crystal & space group & method & remark & result \\
\hline
Ta$_{4}$RuC$_{3}$ & #187 & r²SCAN & - & total magnetic moment per atom 0.0 μB/atom \\
Ti$_{3}$Fe$_{2}$CoAs$_{3}$ & #38 & r²SCAN & - & largest site-resolved magnetic moment 2.23 μB; magnetic polarization J 0.00 T; abs(P(E$_{F}$)) 0.0 %; energy gain of the FM state over the most stable alternative spin configuration -42 meV per magnetic atom \\
Rh$_{3}$Bi$_{2}$Se$_{2}$ & #12 & r²SCAN & - & shear modulus of elasticity 27 GPa; Young's modulus 69 GPa \\
TiFeAs & #62 & r²SCAN & - & total magnetic moment per atom 0.0 μB/atom \\
Sc2Zr3Si4 & P21/c & PBE & - & total magnetic moment per atom 0.0 μB/atom \\
Ti$_{5}$Sn$_{2}$S$_{12}$ & #10 & PBEsol & - & ΔE$_{f}$ -1.1 eV per atom \\
copper(III) fluoride & #148 & r2SCAN+rVV10 & - & ΔE$_{f}$ -1.6 eV per atom \\
Ba$_{2}$WMoO$_{6}$ & #139 & r2SCAN+U & the magnetic order is undecided & total magnetic moment per atom 0.0 μB/atom \\
TlLu$_{2}$Cl$_{7}$ & #146 & HSE06 & - & computed E$_{g}$^dir 5.83 eV; density 4.53 g/cm^3; formation energy with respect to competing phases 40 meV atom⁻¹ \\
Be$_{2}$GaBS$_{5}$ & #1 & HSE06 & - & computed E$_{g}$^dir 4.03 eV \\
Co$_{5}$Ni$_{3}$ & #123 & r²SCAN & - & ΔE$_{f}$ 0.0 eV per atom \\
Ba$_{3}$Sn$_{2}$O$_{5}$S$_{2}$ & #139 & HSE06 & - & computed E$_{g}$^dir 1.58 eV \\